DFT results

Calculations on Si dangling-bond defect backed by Ge, O and Si, one each, near the interface of HfO2/SiO2 on Si0.5Ge0.5(001) strained to Si (0.4 Å into the Si0.5Ge0.5 from interface 4, the lower (001) face of Si0.5Ge0.5 against SiO2, total charge +1, reaction: Si-H → bare Si + H in a nearby bond) with HSE06 + transition-state theory with a kT/h prefactor (remark: one path at one site in one model; this method missed its lab check) yield a base-10 logarithm of the reverse rate constant (s⁻¹) including zero-point energy at 125 °C of 2.4 and a base-10 logarithm of the reverse rate constant (s⁻¹) including zero-point energy at 400 °C of 6.9.
With r2SCAN+rVV10 + transition-state theory with a kT/h prefactor, we obtain for an O monovacancy close to the am-SiO2/beta-Ga2O3(-201) heterointerface (6.1 Å into the β-Ga2O3 from interface 1, total charge 0, reaction: the O vacancy + H2 → 2 H on its cations) (remark: one path at one site in one model; the H2 is bound to the site; not checked against measurements) a base-10 logarithm of the reverse rate constant (s⁻¹) including zero-point energy at 125 °C of -7.3 and a base-10 logarithm of the reverse rate constant (s⁻¹) including zero-point energy at 400 °C of 1.2.
With r2SCAN + transition-state theory with a kT/h prefactor, we obtain for nitrogen vacancy (V_N) in the vicinity of the HfO2/GaN(0001) interface (0.9 Å into the GaN from interface 2, the N face, (000-1), of GaN against HfO2, total charge +2, reaction: H in the N vacancy → the vacancy + H on a nearby anion) (remark: one path at one site in one model; the products have a lower arrangement; not checked against measurements) a base-10 logarithm of the reverse rate constant (s⁻¹) including zero-point energy at 125 °C of 1.7 and a base-10 logarithm of the reverse rate constant (s⁻¹) including zero-point energy at 400 °C of 6.5.
Calculations on an O vacancy near the interface of GeO2 on Ge(001) (1.9 Å into the amorphous GeO2 from interface 1, total charge 0, reaction: Ge-Ge + H2O → Ge-OH + H-Ge) with RPBE + transition-state theory with a kT/h prefactor (remark: one path at one site in one model; may include a change elsewhere in the stack; the products have a lower arrangement; not checked against measurements) yield a base-10 logarithm of the reverse rate constant (s⁻¹) including zero-point energy at 125 °C of 0.6 and a base-10 logarithm of the reverse rate constant (s⁻¹) including zero-point energy at 400 °C of 5.9.
With RPBE + transition-state theory with a kT/h prefactor, we obtain for the Ge_2Si≡Ge• defect near the interface of SiO2 on unstrained Si0.25Ge0.75(001) (0.5 Å into the Si0.25Ge0.75 from interface 2, total charge 0, reaction: Ge• + NH3 → Ge-NH2 + H) (remark: one path at one site in one model; the bonds that change differ from those named; the released atom ends up bonded, not free; not checked against measurements) a base-10 logarithm of the reverse rate constant (s⁻¹) including zero-point energy at 125 °C of 10.6 and a base-10 logarithm of the reverse rate constant (s⁻¹) including zero-point energy at 400 °C of 11.8.
With HISS + transition-state theory with a kT/h prefactor, we obtain for DB_Si (Ge2O back-bond configuration) near the Si0.75Ge0.25(001)/SiO2/HfO2 interface (Si0.75Ge0.25 at the in-plane lattice constant of Si) (0.4 Å into the Si0.75Ge0.25 from interface 4, the lower (001) face of Si0.75Ge0.25 against SiO2, total charge 0, reaction: Si-H + H2S → Si-SH + H2) (remark: one path at one site in one model; more than one step, with one saddle converged; the products have a lower arrangement; not checked against measurements) a base-10 logarithm of the reverse rate constant (s⁻¹) including zero-point energy at 125 °C of -1.5 and a base-10 logarithm of the reverse rate constant (s⁻¹) including zero-point energy at 400 °C of 4.6.
Calculations on a Ge dangling bond backed by two Si and one Ge near the interface of SiO2 on relaxed Si0.5Ge0.5(001) (1.4 Å into the Si0.5Ge0.5 from interface 1, total charge +1, reaction: Ge-H → bare Ge + H in a nearby bond) with HISS + transition-state theory with a kT/h prefactor (remark: one path at one site in one model; the same calculation in HSE06 missed its lab check) yield a base-10 logarithm of the reverse rate constant (s⁻¹) including zero-point energy at 125 °C of 5.5 and a base-10 logarithm of the reverse rate constant (s⁻¹) including zero-point energy at 400 °C of 8.8.
Calculations on vacant O site near the boundary between non-crystalline HfO2 and non-crystalline SiO2 (5.6 Å into the amorphous HfO2 from interface 2, total charge +1, reaction: H in the O vacancy → the vacancy + H on a nearby anion) with HSE06 + transition-state theory with a kT/h prefactor (remark: one path at one site in one model; the products have a lower arrangement; not checked against measurements) yield a base-10 logarithm of the reverse rate constant (s⁻¹) including zero-point energy at 125 °C of 7.5 and a base-10 logarithm of the reverse rate constant (s⁻¹) including zero-point energy at 400 °C of 10.0.
With HSE06 + transition-state theory with a kT/h prefactor, we obtain for a regular As-As bond near the interface of Al2O3 on As-terminated GaAs(001) (1.5 Å into the GaAs from interface 2, the lower As-terminated (001) face of GaAs against Al2O3, total charge 0, reaction: As-As + H2O → As-OH + H-As) (remark: one path at one site in one model; may include a change elsewhere in the stack; not checked against measurements) a base-10 logarithm of the reverse rate constant (s⁻¹) including zero-point energy at 125 °C of -6.2 and a base-10 logarithm of the reverse rate constant (s⁻¹) including zero-point energy at 400 °C of 1.9.